r2SCAN+rVV10 on rev-vdW-DF2 geometries gives an ordered monolayer of the thiol C4H10S (R-SH → RS* + ½ H2, R = butyl) on unmodified copper (100) (remark: this kind of calculation missed its lab check; without the metal adatoms that real thiolates bind) a molecular areal density of lowest energy per molecule (candidates 3.94, 4.51 and 5.26) of 3.94 molecules/nm².
rev-vdW-DF2 gives an ordered monolayer of the carboxylic acid C3H6O2 (R-COOH → RCOO* + ½ H2, R = ethyl) on unmodified molybdenum (110) (remark: this kind of calculation missed its lab check; at one density or more, a carboxylate has bent over, and binds through its carbon too) a molecular areal density of lowest energy per molecule (candidates 3.58, 4.09 and 4.77) of 3.58 molecules/nm².
BEEF-vdW on rev-vdW-DF2 geometries predicts that an ordered monolayer of the phosphonic acid C11H23O3P (R-PO(OH)2 → RPO3H* + H*, R = undec-10-enyl, H* on a surface anion) on bare monoclinic HfO2(-111) (remark: this kind of calculation missed its lab check; at one density or more, a proton has passed between the heads, so the equation gives their average form; at one density or more, protons moved, so the layer isn't quite the equation's product) has a packing density with the lower energy per molecule (2.29 vs. 4.58) of 2.29 molecules/nm².
r2SCAN+rVV10 on rev-vdW-DF2 geometries predicts that an ordered monolayer of the thiol C10H5F17S (R-SH → RS* + ½ H2, R = 1H,1H,2H,2H-perfluorodecyl) on unmodified ruthenium (0001) (remark: this kind of calculation missed its lab check) has a molecular areal density of lowest energy per molecule (candidates 2.27, 2.65 and 3.17) of 2.65 molecules/nm².
rev-vdW-DF2 gives an ordered monolayer of the carboxylic acid C9H18O2 (R-COOH → RCOO* + H*, R = octyl, H* on a surface anion) on pristine (0001) face of the α polymorph of Al₂O₃ (remark: this kind of calculation missed its lab check) a molecular areal density of lowest energy per molecule (candidates 2.56, 3.41 and 5.11) of 3.41 molecules/nm².
rev-vdW-DF2 gives an ordered monolayer of the amine C4H11N (R-NH2 → RNH2*, R = butyl) on bare Cu2O(111) (remark: this kind of calculation missed its lab check; a non-stoichiometric surface may be more stable; at one density or more, not every molecule is bonded to the surface; at one density or more, includes a rearrangement of the surface) a packing density with the lower energy per molecule (3.23 vs. 4.84) of 3.23 molecules/nm².
optB88-vdW on rev-vdW-DF2 geometries gives an ordered monolayer of the thiol C18H38S (R-SH → RS* + H*, R = octadecyl, H* on a surface anion) on bare (001)-oriented monoclinic WO₃ surface (remark: this kind of calculation missed its lab check; at one density or more, protons moved, so the layer isn't quite the equation's product) a packing density with the lower energy per molecule (1.84 vs. 3.69) of 3.69 molecules/nm².